hybrid DFT (HSE06) predicts that neutral Sn on the Ag site in Ag3Sn (P63/mmc) (24-atom supercell) has a DOS within ~0.4 eV of E_F of 0.233 states/eV per atom.
vdW-DF-C09 predicts that Pt substituting for Co (site 5 of 5) in Fe2Co5Ni3 (P3m1) (20% Pt) has a DOS within ~0.4 eV of E_F of 1.431 states/eV per atom, a near-E_F spin polarization of -37.81 %, a net spin magnetization integrated over the cell of 13.36 μB and a largest local magnetic moment (spin contribution) of 2.438 μB.
hybrid DFT (HSE06) gives Ti-site Ta in ScTiNi4Al2 (P4/mmm) (on 1 of 4 sublattice sites) a DOS within ~0.4 eV of E_F of 0.439 states/eV per atom.
DFT-PBEsol gives B-site O in IrB (P63/mmc) (on 1 of 16 sublattice sites) a DOS within ~0.4 eV of E_F of 0.266 states/eV per atom.
DFT (r2SCAN) gives a neutral Si vacancy in YRh2GaSi (P4/nmm) (30-atom supercell) a DOS within ~0.4 eV of E_F of 0.500 states/eV per atom.
DFT (r2SCAN) predicts that Mg14ZnSi (P-6m2) has a DOS within ~0.4 eV of E_F of 0.375 states/eV per atom.
hybrid DFT (HSE06) gives Ti-site Zr in TiRh5 (Cmmm) (on 1 of 6 sublattice sites) a DOS within ~0.4 eV of E_F of 0.694 states/eV per atom.
WC gives HfZnGa2 (P4/mmm) a DOS within ~0.4 eV of E_F of 0.276 states/eV per atom.
DFT-PBEsol gives Hf4Ti15MnNb4N24 (I4mm) a DOS within ~0.4 eV of E_F of 0.426 states/eV per atom, a near-E_F spin polarization of 2.92 % and a largest local magnetic moment (spin contribution) of 3.354 μB.
MGGAC predicts that ordered Sr4As0.5P2.5 (I-4) has a DOS within ~0.4 eV of E_F of 0.873 states/eV per atom.
DFT (r2SCAN) predicts that N-site C (next to 1 Mo and 5 Nb) in Nb3MoN4 (Amm2) (8.33% C doping) has a DOS within ~0.4 eV of E_F of 0.188 states/eV per atom.
DFT-PBEsol predicts that Fe substituting for Pd in LaCoPdP2 (Cmme) (1 in 6) has a DOS within ~0.4 eV of E_F of 0.471 states/eV per atom, a near-E_F spin polarization of -2.57 %, a net spin magnetization integrated over the cell of 1.953 μB and a largest local magnetic moment (spin contribution) of 1.778 μB.
DFT (r2SCAN) gives a neutral Pd vacancy in Fe2PtPdNi8 (P4/mmm) (48-atom cell) a DOS within ~0.4 eV of E_F of 0.785 states/eV per atom, a near-E_F spin polarization of -60.10 %, a net spin magnetization integrated over the cell of 50.83 μB and a largest local magnetic moment (spin contribution) of 3.208 μB.
rev-vdW-DF2 gives RhAgAuZn3 (I4/mmm) a DOS within ~0.4 eV of E_F of 0.271 states/eV per atom.
DFT-PBEsol gives Al-site Sn in TbAl2 (Fd-3m) (on 1 of 16 sublattice sites) a DOS within ~0.4 eV of E_F of 2.383 states/eV per atom, a near-E_F spin polarization of -79.62 %, a net spin magnetization integrated over the cell of 49.27 μB and a largest local magnetic moment (spin contribution) of 6.033 μB.
r2SCAN+D3(BJ)-ATM predicts that Al-site Ga in Zr3AlC2 MAX phase (P63/mmc) (on 1 of 6 sublattice sites) has a DOS within ~0.4 eV of E_F of 0.272 states/eV per atom.
HSEsol predicts that vanadium-site Pb in VPd3 (Pm-3m) (on 1 of 8 sublattice sites) (remark: not the ground state; doubtful: the run may have ended in a false, metastable or unconverged electronic or spin state) has a DOS within ~0.4 eV of E_F of 0.421 states/eV per atom, a near-E_F spin polarization of 26.44 %, a net spin magnetization integrated over the cell of 12.09 μB and a largest local magnetic moment (spin contribution) of 2.034 μB.
BEEF-vdW predicts that Mg4PdPtCu6 (R-3m) has a DOS within ~0.4 eV of E_F of 0.319 states/eV per atom.
DFT (r2SCAN) gives a neutral Si vacancy (5-fold site) in Y2Pd4ZnSi3 (P-4m2) (30-atom cell) a DOS within ~0.4 eV of E_F of 0.491 states/eV per atom.
DFT (r2SCAN) predicts that Sn-site Si in L12 Pt3Sn (12.5% Si doping) has a DOS within ~0.4 eV of E_F of 0.331 states/eV per atom.
optB86b-vdW predicts that Cd substituting for Cu (4-fold site) in Cu5ZnO8 (I-4m2) (1 in 10) has a DOS within ~0.4 eV of E_F of 0.671 states/eV per atom, a near-E_F spin polarization of 17.85 %, a net spin magnetization integrated over the cell of 11.75 μB and a largest local magnetic moment (spin contribution) of 0.661 μB.
HSE03 predicts that Si-site Sn in Ta5B2Si (Fmmm) (on 1 of 4 sublattice sites) has a DOS within ~0.4 eV of E_F of 0.269 states/eV per atom.
HSEsol predicts that vanadium-site Ti in VAgGa (P4/nmm) (on 1 of 8 sublattice sites) has a DOS within ~0.4 eV of E_F of 0.312 states/eV per atom.
vdW-DF3-opt2 predicts that Ca3Pt8In (Cm) has a DOS within ~0.4 eV of E_F of 0.460 states/eV per atom.
DFT (r2SCAN) predicts that Zr5Se4 (I4/m) has a DOS within ~0.4 eV of E_F of 0.620 states/eV per atom.
DFT-PBEsol predicts that a neutral Mo-on-Co antisite in MoCoNi2Si5 (I-4m2) (45-atom cell) has a DOS within ~0.4 eV of E_F of 0.412 states/eV per atom.
optB88-vdW gives a neutral S vacancy (site 2 of 4) in Hf2TaS4Se2 (P3m1) (36-atom cell) (remark: doubtful: the average over energy may be far from the value at the Fermi level itself, and can even change the other way) a DOS within ~0.4 eV of E_F of 0.223 states/eV per atom.
MS-B86bl predicts that ordered Hf3Zr0.5Ti0.5N (Fm-3m) has a DOS within ~0.4 eV of E_F of 0.879 states/eV per atom and a ΔH_mix relative to Hf3ZrN (Pm-3m) and Hf3TiN (Pm-3m) of 8.430 meV per atom.
vdW-DF-cx gives ordered CuSe0.5Te0.5 (I-42d) a DOS within ~0.4 eV of E_F of 0.714 states/eV per atom.
rev-vdW-DF2 gives Zr3TiN4 (I4/mmm) a DOS within ~0.4 eV of E_F of 0.392 states/eV per atom.
rev-vdW-DF2 gives Zr-site Ga in CdI2-type ZrTe2 (11.1% Ga doping) a DOS within ~0.4 eV of E_F of 0.385 states/eV per atom.
DFT (r2SCAN) gives a neutral Al vacancy (next to 4 N) in Al5N4As (Cm) (30-atom cell) a DOS within ~0.4 eV of E_F of 0.173 states/eV per atom.